Simulation summary

r2SCAN meta-GGA predicts that Sn2NiMgLi4 in R3m, rhombohedral has a bulk elastic modulus of 50 GPa. r2SCAN meta-GGA gives EuB2 in P6/mmm a bulk elastic modulus of 125 GPa. DFT (PBE) gives Sc2O2S in P63/mmc a bulk elastic modulus of 139 GPa. r2SCAN meta-GGA gives NaRbSi2H6 in Cm, monoclinic a bulk elastic modulus of 10 GPa.